Q: What does r2SCAN+rVV10 give for HgRb2GeBr6 [R-3]?
A: The calculated smallest direct gap is 1.45 eV and the calculated energy gap including spin-orbit interaction is 0.55 eV.

Task: estimate the r2SCAN meta-GGA result for Y6CuAu5 [Cmmm].
Answer: width of the energy range where the principal components of Re ε differ in sign 0.00 eV and interband ε2 averaged over 800–2500 nm 29